Calculated properties

Crystal; Symmetry; System; Functional; Remark; Result
LiLa2FeO6; R-3, No. 148; neutral O_i defect, 40-atom simulation cell; vdW-DF2; not the ground state; "calculated widest gap in the density of states around EF 0.626 eV; calculated occupied-unoccupied gap 0.626 eV"
NH4At; P-43m, No. 215; -; DFT-LDA; doubtful: the pseudopotential, basis or grid may have caused an error; "calculated widest gap in the density of states around EF 4.738 eV; calculated occupied-unoccupied gap 4.738 eV"
Na3Mn2SbO6; C2/m, No. 12; neutral Va_Sb defect, 48-atom simulation cell; HSE06 hybrid DFT; -; "calculated widest gap in the density of states around EF 2.453 eV; calculated occupied-unoccupied gap 2.453 eV; net magnetic moment of the simulation cell (spin only) 1 μ_B; highest spin moment of any atom 4.435 μ_B"
Ba2LaNbO6; C2/m, No. 12; -; HSE06 hybrid DFT; -; "calculated widest gap in the density of states around EF 4.613 eV; calculated occupied-unoccupied gap 4.613 eV"